{"formula": "SnGe2Si3N8", "sg": "No. 12", "case": "uniaxially strained by +2.4% along [100]", "xc": "DFT (LDA)", "energy difference ΔE with respect to the unstrained lattice [meV/atom]": 7.621, "tension-positive uniaxial stress [GPa]": 10.42}
{"formula": "Al4PAs2Sb", "sg": "No. 25", "case": "+1% biaxial strain parallel to (001)", "xc": "DFT-r2SCAN", "electron effective mass [m_0]": 0.30}
{"formula": "HfSnO4", "sg": "No. 115", "xc": "DFT-PBEsol", "remark": "without LO-TO splitting", "maximum zone-center phonon frequency (no LO-TO splitting) [cm^-1]": 679}
{"formula": "Li4CuAsF3", "sg": "No. 191", "xc": "MACE-MPA-0 (machine-learned potential)", "V/N [Å3/atom]": 14.0}